DFT results

[HSE06] Ru5Pt4(001) (I4/mmm), 7.6-Å-thick slab (remark: doubtful: it includes the strain energy of another functional's geometry): surface energy per unit area = 2.88 J m⁻²
[PBEsol] Pd8ZnIn2(110) (C2/m), 11.7-Å-thick slab: surface energy per unit area = 1.72 J m⁻²
[r2SCAN+SOC] InAl4N5(100) (I-4), 10.6-Å-thick slab: surface energy per unit area = 3.61 J m⁻²
[PBEsol] NaGeP(10-10) (P63mc), 12.5-Å-thick slab: surface energy per unit area = 0.88 J m⁻²
[HISS] Ca3Zn2Ge4(010) (C2/m), 6.3-Å-thick slab (remark: doubtful: it includes the strain energy of another functional's geometry): surface energy per unit area = 0.92 J m⁻²
[BLYP] Ir5Pd(10-10) (P-3m1), 9.4-Å-thick slab (remark: doubtful: it includes the strain energy of another functional's geometry): surface energy per unit area = 2.04 J m⁻²
[r2SCAN+rVV10] Ti2In2N(10-11) (R-3m), 5.4-Å-thick slab (remark: doubtful: it includes the strain energy of another functional's geometry): surface energy per unit area = 1.85 J m⁻²
[PBEsol] praseodymium aluminate(11-20) (R-3c), 5.3-Å-thick slab: surface energy per unit area = 1.28 J m⁻²